Zr2N (P-31m)
functional: r²SCAN
bulk modulus: 178 GPa

Nb5Te4 (I4/m)
functional: r²SCAN
bulk modulus: 82 GPa

Th₄Si₃S (#139)
functional: r2SCAN+rVV10
bulk modulus: 99 GPa

CoNbO₄ (#12)
functional: r²SCAN
bulk modulus: 195 GPa